Computed values

lithium copper arsenide Li2CuAs (P6_3/mmc, hexagonal), r²SCAN geometry
functional: LAK + Boltzmann transport with a constant mean free path
remark: not checked against measurements
transverse orbital magnetoresistance Δρ/ρ (averaged over three axes, with field times mean free path at 100 T nm): 4.2 %
transverse orbital magnetoresistance Δρ/ρ (averaged over three axes, with field times mean free path at 1000 T nm): 88 %
longitudinal orbital magnetoresistance Δρ/ρ (averaged over three axes, with field times mean free path at 100 T nm): 0.20 %
longitudinal orbital magnetoresistance Δρ/ρ (averaged over three axes, with field times mean free path at 1000 T nm): 3.5 %

free pair of neutral cobalt and strontium atoms, lowest electronic state found, relative to the separated-atom limit
functional: scalar-relativistic r2SCAN
remark: not checked against measurements; r2SCAN's free Co atom has a configuration that isn't the lowest in CCSD(T)
interaction energy (1.5 Å apart): 6.916 eV
interaction energy (1.6 Å apart): 3.661 eV
interaction energy (1.8 Å apart): 0.936 eV
interaction energy (2 Å apart): -0.436 eV
interaction energy (2.2 Å apart): -0.831 eV

clean (110) surface of RuAl, surface Ru atom (bonded to H, 6 Al and 4 Ru, and to P of the adsorbate; 0.1 Å above the adsorbate-free surface's top heavy atom; one of 2 alike) beside reacted PH3 (split into HP (on Ru) and 2 × H (on Ru)), θ = 1.00 nm⁻²
functional: RPBE ΔSCF on r2SCAN+rVV10 geometries
remark: its lab check passed, but had no case like this; other products may be lower
core-level Ru 3d5/2 binding-energy shift (relative to the substrate's own line): 0.52 eV

H/Si(001)-(2×1), reaction GeH2(g) + H* → GeH3* (insertion in a surface bond) at a surface Ge atom next to Ge, lateral cell area of 2.36 nm²
functional: transition-state theory on ωB97M-V//r2SCAN+rVV10 with a CCSD(T) cluster correction
remark: not checked against measurements
log10 of the rate constant of crossing the barrier in s⁻¹ (from the adsorbed state, 400 °C): 11.1
log10 of the rate constant of crossing the barrier in s⁻¹ (from the adsorbed state, 600 °C): 11.6
log10 of the rate constant of crossing the barrier in s⁻¹ (from the adsorbed state, 800 °C): 11.9
log10 of the rate constant of crossing the barrier in s⁻¹ (from the adsorbed state, 1000 °C): 12.1

Hf(NEtMe)4 adsorbed on bare TiN(100), coverage 0.56 per nm², intact
functional: r2SCAN+rVV10
deformation energy of the surface: 0.63 eV
deformation energy of the adsorbate: 2.18 eV
interaction energy of the deformed adsorbate and surface: -5.61 eV
nonlocal dispersion term of the adsorption energy: -1.46 eV

low-density a-InGaZnO4 model with ρ = 4.75 g·cm⁻³, O atom (bonded to 2 In and 1 Ga; 3.94 Å from the defect) at interstitial H (charge -1; as a hydroxyl; nearest metals Zn at 2.5 Å, In at 2.8 Å, Ga at 2.9 Å, In at 2.9 Å and Ga at 3.5 Å)
functional: HSE06 on r2SCAN geometries
remark: such values missed their lab check; a learned potential made the glass; it may ionize in a larger cell; metals trap two of the electrons, and in HSE06 such forms are almost never as stable as charge +1; includes a lasting rearrangement of the glass
quadrupole coupling C_Q of ¹⁷O: 6.42 MHz

gaseous aluminium trichloride dimer (Al2Cl6), Cl atom (bonded to 2 Al; one of 2 alike), isolated molecule
functional: r2SCAN+rVV10
bond length Cl-Al: 2.26 Å

gas-phase dissociative ionization e⁻ + Nb(NtBu)H2 → Nb(NtBu)H + H⁺ + 2 e⁻
functional: B2GP-PLYP-D3(BJ)//ωB97X-D3(BJ)
remark: not checked against measurements
thermochemical threshold energy at 0 K: 16.53 eV

non-crystalline ZrO2 confined between the (001) faces of two TiN electrodes, mean line of the regular O atoms 3 to 5.5 Å from the metal in the amorphous ZrO2 in a stack
functional: PBEsol ΔSCF on r2SCAN geometries
remark: one small model of the interface; the stack has a lower, rebuilt form; the oxide's binding energies are probably too high
core-level O 1s binding energy (from the Fermi level, calibrated to one measured line): 530.88 eV

the reaction Mo(N(CH3)2)* + H* → Mo* + HN(CH3)2* on Mo/N-terminated β-Mo2N(001)
functional: harmonic transition-state theory on rev-vdW-DF2
remark: this method missed its lab check on barriers; the saddle is only one stage's, and another may be higher; DFT didn't follow the whole path
log10 of the forward rate constant in s⁻¹ (200 °C, per site at unit coverages): -1.5
log10 of the forward rate constant in s⁻¹ (300 °C, per site at unit coverages): 1.3
log10 of the forward rate constant in s⁻¹ (400 °C, per site at unit coverages): 3.2
log10 of the backward rate constant in s⁻¹ (300 °C, per site at unit coverages): 7.6

S at the Ir(111)/TaN(0001) coincidence interface with Ta-terminated WC-type TaN, solute in place of Ir, 0.5 Å away from the interface plane, areal density one solute per 1.02 nm², 16:13 cell matching, rotation angle 13.9°, TaN in-plane strains of 2.7% and 2.7%
functional: r²SCAN
remark: not checked against measurements; an idealized interface, with no sites tried inside the TaN
segregation energy from a substitutional site in bulk Ir (negative if bound): -0.85 eV

gas-phase DEA reaction e⁻ + ReI → Re + I⁻
functional: PBE0-D3(BJ)//ωB97X-D3(BJ)
remark: not checked against measurements; a ground state's spin is unsure
thermochemical threshold energy at 0 K: -0.66 eV

second intermediate in the aqueous cleavage of the Si-Ge bond of Si(GeH3)F2-GeH3 (a cluster model of SiGe) by F⁻, 3 further explicit waters, etchant at 1 mol/L, associative path; at this point: with the bond broken and a new group on the center
functional: ωB97M-V/SMD//B3LYP-D4
intrinsic atomic orbital charge on the central Si: 1.67 e
intrinsic atomic orbital charge on the leaving Ge: -0.41 e

unsupported 6-cation-layer Hf0.5Zr0.5O2 (100) slab cleaved from the monoclinic P21/c phase, Hf and Zr ordered in alternating planes, 2 × (O → NH) per face per 27 Å² surface cell
functional: r2SCAN+rVV10
remark: not checked against measurements
change from the bulk in the spacing between cation layers 1 and 2 (counted from the surface, mean of both faces): -5.7 %
change from the bulk in the spacing between cation layers 2 and 3 (counted from the surface, mean of both faces): -0.3 %
change from the bulk in the spacing between cation layers 3 and 4 (counted from the surface, mean of both faces): -0.2 %

Zr5Pb3Si (P63/mcm), r2SCAN structure
functional: PBEsol
ballistic conductance per area (across the (0001) plane): 0.418 ×10¹⁵ S/m²
ballistic conductance per area (across the (10-10) plane): 0.242 ×10¹⁵ S/m²
ballistic conductance per area (across the (11-20) plane): 0.246 ×10¹⁵ S/m²
ballistic conductance per area (across the (10-11) plane): 0.378 ×10¹⁵ S/m²

Si-substituted Pca2₁ HfO2, 6.25% of cation sites, (111) film, -1% biaxial strain, Hf30Si2O64 SQS cell, homogeneous polarization switching via Pbcm with O crossing the cation planes
functional: LDA
remark: the same calculation in r2SCAN+rVV10 missed its lab check; real films switch at far lower fields
intrinsic coercive field from the path's steepest slope (forward): 25.1 MV/cm
intrinsic coercive field from the path's steepest slope (backward): 21.1 MV/cm